Computed values

We ran r²SCAN on cubic NiInSb [F-43m, #216] and found that its formation enthalpy is -0.2 eV per atom.